Calculated properties

[r2SCAN+rVV10] Cs2Se2 [Immm]: calculated minimum direct band gap = 1.76 eV
[r2SCAN+rVV10] CsPtGa4Ge2 [P4/mmm], face: (0 0 1): area-averaged γ of the equilibrium crystal shape (ECS) = 0.62 J m⁻², largest {hkl} Wulff area fraction = 34 %, flatness of the Wulff polyhedron = 1.71, elongation of the Wulff polyhedron = 1, degree of sphericity of the equilibrium crystal habit = 0.90, formation energy ΔE_f for a 5 nm crystallite = -0.195 eV atom⁻¹
[DFT-HSE06] CsGeOF [Pna21]: formation energy = -1.96 eV atom⁻¹
[DFT-r2SCAN] NaInS2 (sodium indium sulfide) [R-3m], (10-14) facet: surface energy per unit area = 0.34 J m⁻²
[LDA against the same mixture relaxed again] Zr2AlN (zirconium aluminum nitride) [P63/mmc], compare: mixture: ΔE_LDA vs. competing-phase mixture = 25 meV per atom
[DFT-r2SCAN] V3NiO [Cmcm], (130) surface, no spin: work function = 4.15 eV
[r2SCAN+rVV10] Ti2Te3 (titanium telluride) [R-3]: crystal density = 6.32 g/cc, energy above the lowest-energy combination of other phases = 4 meV per atom, E_coh = 4.33 eV atom⁻¹, DOS at E_F = 0.49 per eV per atom
[r2SCAN+rVV10] Cs2AgNdCl6 (cesium silver neodymium chloride) [Fm-3m], (111) facet (remark: may be polar): surface energy per unit area = 0.49 J m⁻²
[DFT-HSE06] β′-molybdic anhydride [P21/c]: calculated bandgap = 2.83 eV; vs experiment: MoO3 (Pnma): band gap = 2.9 eV
[DFT-r2SCAN] intermetallic Ni15Pt16Be32 [I4mm], spin-restricted: formation energy = -0.63 eV atom⁻¹
[DFT-r2SCAN] alpha-lithium boronitride: net spin moment = 0.00 μB/atom
[DFT-r2SCAN] K2Dy2Cu4Sc2S9 [C2/m] (remark: 4f moments left out): net spin moment = 0.00 μB/atom
[DFT-r2SCAN] NiRuP6 (nickel ruthenium phosphide) [C2/m], (11-1) facet, spin-restricted: surface energy per unit area = 1.34 J m⁻²
[DFT-r2SCAN] intermetallic Co3Ni4Ga5 [P-3m1] (remark: the magnetic order is undecided): maximum magnetic moment on an individual atom = 2.15 μB, spontaneous magnetization = 0.44 T, Fermi-level spin polarization magnitude = 28 %, energy of the lowest non-ferromagnetic order relative to the ferromagnetic state = 2 meV per magnetic atom
[r2SCAN+rVV10] HgSn9Se18 (mercury tin selenide) [C2/m]: modulus of elasticity in shear = 14 GPa, E = 37 GPa
[an optimally tuned hybrid (PBE-based)] scandium(III) molybdate (Sc2Mo3O12) [Pbcn]: tuned fraction of short-range exact exchange = 24.8 %, spread of the Wannier function used for tuning = 1.07 Å²
[r2SCAN+rVV10] Sn4TeS3 [R3]: average volume per atom = 28.7 Å3/atom
[DFT-r2SCAN] Zn5O4F2 [Pnnm]: crystal density = 5.62 g/cc, energy above the lowest-energy combination of other phases = 19 meV per atom, E_coh = 3.74 eV atom⁻¹
[r2SCAN+D4] V2MoO8 (vanadium molybdenum oxide) [P-3m1], (0001) facet: surface energy per unit area = 0.23 J m⁻²
[DFT-HSE06] SnZrSr2Si2O10 [P-1]: net spin moment = 0.00 μB/atom
[DFT-r2SCAN] Fe13O20 (iron oxide) [P21/c], element: O: E_f(V_O) at the surface = 2.46 eV
[DFT-r2SCAN] ReGaSi (rhenium gallium silicide) [P4/nmm], H_i center: single-atom hydrogen binding energy in the host = -1.55 eV, volume occupied by a single inserted H atom = 3.3 Å^3, Δμ_tot of the cell upon incorporation of a single H atom = 0.00 μB
[DFT-HSE06] AlIn2Mg4CuAgLiS10 [C2]: calculated bandgap = 2.51 eV
[DFT-r2SCAN] Be2SiS2Br4 [Fdd2]: crystal density = 3.32 g/cc, energy above the lowest-energy combination of other phases = 67 meV per atom, E_coh = 3.60 eV atom⁻¹